Simulation summary

When Co at the coherent interface of Ir(111) with Ru(0001) (most stable site, one solute atom per 0.77 nm², matched at 1:1 surface cells, rotated by 0°, Ru strained by 0.5% and 0.5%) is calculated with r2SCAN (remark: an idealized interface, with no sites tried inside the Ru), the closest Co-Ir separation at the solute atom is 2.69 Å, the Bader charge of the Co solute is 0.60 e, the local magnetic moment of the Co solute from Hirshfeld analysis is 1.96 μ_B and the Voronoi polyhedral volume of the Co solute atom is 14.0 Å^3.